Computed values

* amorphous InGaZnO4 of low density (5.53 g/cm³), O atom (bonded to 1 In and 2 Ga; 3.63 Å from the defect) at interstitial H (charge -1; as a hydroxyl; nearest metals In at 2.6 Å, Ga at 2.6 Å, Ga at 3.1 Å, In at 3.3 Å and Ga at 3.4 Å): LAK on r²SCAN geometries (remark: such values missed their lab check; a learned potential made the glass; metals trap two of the electrons, and in HSE06 such forms are almost never as stable as charge +1) ¹⁷O NMR quadrupolar coupling parameter C_Q 4.65 MHz
* amorphous In-Ga-Zn oxide (In:Ga:Zn = 2:2:1), O atom (bonded to 3 In and 1 Ga at 1.97 to 2.25 Å), defect-free, quenched sample 8: r²SCAN with semicore states (remark: such values missed their lab check; a learned potential made the glass) ¹⁷O NMR quadrupolar coupling parameter C_Q 1.09 MHz